Computed values

Crystal; System; Functional; Remark; Result
amorphous 1:1:4 indium-gallium-zinc oxide; 84 O atoms, defect-free, melt-quenched sample 6; r²SCAN; "not checked against measurements; a learned potential made the glass"; "average initial-state chemical shift in O 1s binding energy for the 3 atoms coordinated to 1 In and 2 Zn, with respect to the mean over all oxygen atoms -0.31 eV; average initial-state chemical shift in O 1s binding energy for the 12 atoms coordinated to 1 In and 3 Zn, with respect to the mean over all oxygen atoms 0.02 eV; average initial-state chemical shift in O 1s binding energy for the 11 sites that are 4-fold coordinated by zinc, referenced to the mean over all oxygen sites 0.02 eV"
amorphous Ga-Zn-O with Ga:Zn = 1:2; "13 O atoms (those within 4 Å of the defect) at an O vacancy (charge 0; the missing O was bonded to 1 Ga and 3 Zn; nearest metals Zn at 1.5 Å, Ga at 1.7 Å, Zn at 2.2 Å, Zn at 2.2 Å and Zn at 3.3 Å)"; r²SCAN; "not checked against measurements; a learned potential made the glass"; average O 1s XPS binding-energy shift (initial-state approximation, referenced to the same atoms without the defect) 0.01 eV
amorphous 1:1:2 indium-gallium-zinc oxide; "10 non-hydroxyl O atoms (those within 4 Å of the defect) at interstitial H (charge -1; as a hydroxyl; nearest metals Zn at 2.5 Å, Zn at 2.6 Å, Zn at 2.6 Å, Zn at 2.6 Å and In at 2.7 Å)"; r²SCAN; "not checked against measurements; a learned potential made the glass; it may ionize in a larger cell; metals trap two of the electrons, and in HSE06 such forms are almost never as stable as charge +1; includes a lasting rearrangement of the glass; without the cell's charged background, about 0.2 eV higher per unit of positive charge"; average O 1s XPS binding-energy shift (initial-state approximation, referenced to the same atoms without the defect) -0.05 eV
amorphous Ga-Zn-O with Ga:Zn = 2:1; "11 O atoms (those within 4 Å of the defect) at interstitial H (charge -1; as H on metal; nearest metals Ga at 1.5 Å, Zn at 2.2 Å, Ga at 2.7 Å, Ga at 3.2 Å and Zn at 3.7 Å)"; r²SCAN; "not checked against measurements; a learned potential made the glass; usually not the lowest form at this charge; without the cell's charged background, about 0.2 eV higher per unit of positive charge"; average O 1s XPS binding-energy shift (initial-state approximation, referenced to the same atoms without the defect) -0.23 eV